We ran HSE06+D3 on a two-dimensional structure of beta-As2Te3 (3-layer) and found that its avg. NN distance rNN is 2.831 Å.
When a neutral Fe vacancy (site 1 of 3) in Ti4Fe3Pd (P4/mmm) (32-atom cell) is calculated with GGA-PBEsol, the density of states within about 0.4 eV of the Fermi energy is 0.835 states/eV per atom, the near-EF spin polarization is 5.32 %, the net spin magnetic moment per cell is 0.563 Bohr magnetons and the highest spin moment of any atom is 0.309 Bohr magnetons.
We ran r²SCAN on Bi2CaO4 (C2/m, monoclinic) and found that its arithmetic mean of the Voigt and Reuss shear moduli is 29.68 GPa, its Young's modulus (Voigt–Reuss–Hill average) is 74.86 GPa, its Poisson's ratio (Voigt–Reuss–Hill average) is 0.261, its longitudinal sound speed in the polycrystalline material is 3.588 km/s, its isotropic aggregate VS is 2.040 km/s and its Debye temperature ΘD from the average sound velocity is 260.7 K.
We ran r²SCAN on a neutral Nb antisite on the Pd site in PdFe2Nb (P4/mmm, tetragonal) (periodic cell with 32 atoms) and found that its average outward movement of the atoms coordinating the defect site is 0.043 Å and its largest displacement of a host atom is 0.063 Å.
When a neutral I vacancy in CrI3 (P-31m, trigonal) (chromium-rich, 24 atoms/cell) is calculated with MS1 (remark: doubtful: it includes the strain energy of another functional's geometry), the formation energy is 0.73 eV.
When a (11-20)-oriented surface of AlLaSi2 (P-3m1, trigonal) (film 8.3 angstroms in thickness) is calculated with HISS+SOC, the density of states within about 0.2 eV of the Fermi energy is 0.290 states/eV per atom.
We ran WC on ordered Hg0.25Mg0.25Zn0.5Te (Pm, monoclinic) and found that its mean atomic volume is 31.8 Å³ per atom.
We ran r²SCAN on Cu substituting for Ge (site 3 of 3) in CaGe2O5 (P-1) (1 in 8) and found that its unit-cell parameter a is 5.407 Å, its lattice constant b is 5.559 Å, its c-axis lattice parameter is 6.896 Å, its mean dopant–neighbour distance over the 4 closest atoms is 1.825 Å and its change in average atomic volume is 0.184 %.
When P substituting for Se (site 3 of 5) in Cd6Se5Te (Pm) (1 in 10) is calculated with GGA-PBEsol (remark: doubtful), the net spin magnetic moment per cell is 0.336 Bohr magnetons and the highest spin moment of any atom is 0.066 Bohr magnetons.
We ran PET-OMat-S (machine-learned potential) on ZnCa (R-3m, rhombohedral) and found that its mean atomic volume is 29.9 Å³ per atom.
When a (11-20)-oriented surface of Ni2SrF6 (P-31m, trigonal) (film 7.8 angstroms in thickness) is calculated with HSE, the E_surf is 0.63 J/m^2.
We ran PET-OMat-S (machine-learned potential) on ordered PtSn0.25Ge0.75Se (P1, triclinic) and found that its incompressibility is 109 GPa.
When a substitutional Mn impurity at the Al site in β-AlCo (1-in-16 replacement) is calculated with MS-PBEl, the density of states within about 0.4 eV of the Fermi energy is 0.376 states/eV per atom, the near-EF spin polarization is 47.23 %, the net spin magnetic moment per cell is 5.916 Bohr magnetons and the highest spin moment of any atom is 3.400 Bohr magnetons.
We ran HSE on the (110) surface of Ti2VFe (P4/mmm) (8.3 Å film) (remark: doubtful: it includes the strain energy of another functional's geometry) and found that its E_surf is 2.47 J/m^2.
We ran HSE on a neutral Zr vacancy (site 1 of 3) in Hf2Zr5C7 (R-3m) (42-atom cell, from the pure elements) (remark: doubtful: it includes the strain energy of another functional's geometry) and found that its formation energy is 10.88 eV.
When a neutral As vacancy (site 1 of 6) in Ga8PAs6Sb (Pm) (32-atom cell, from the pure elements) is calculated with r²SCAN, the formation energy is 3.24 eV.
When Mg substituting for Zn in zinc-blende ZnS (F-43m) (1 in 16) is calculated with GGA-PBEsol, the substitution energy E_sub is -1.09 eV.
When the (110) surface of TaRu3Al2 (P4/mmm) (6.5 Å film) is calculated with r2SCAN+SOC, the E_surf is 2.66 J/m^2.
When ordered Cs0.5K1.5ScInO4 (C2/m, monoclinic) is calculated with SevenNet-l3i5 (machine-learned potential), the isotropic aggregate VS is 3.025 km/s and the Debye temperature ΘD from the average sound velocity is 403.9 K.
We ran r2SCAN+SOC on a substitutional Si impurity at the Sb site (8-fold site) in Zn2CaSb2 (Amm2, orthorhombic) (1-in-12 replacement) and found that its density of states within about 0.4 eV of the Fermi energy is 0.191 states/eV per atom.
When Ta5NbS8 (Pm) is calculated with r²SCAN, the mean atomic volume is 19.3 Å³ per atom.
We ran r²SCAN on Ta6NbMo (Cmmm) and found that its density of states within about 0.4 eV of the Fermi energy is 1.198 states/eV per atom.
We ran PET-OMAD-S (machine-learned potential) on a (100)-oriented surface of PtPdGe (P4/nmm, tetragonal) (film 5.7 angstroms in thickness) and found that its E_surf is 1.43 J/m^2.
When a (11-20)-oriented surface of LuCsTe2 (P63/mmc, hexagonal) (film 6.6 angstroms in thickness) is calculated with HSE, the CBM depth below vacuum is 2.30 eV.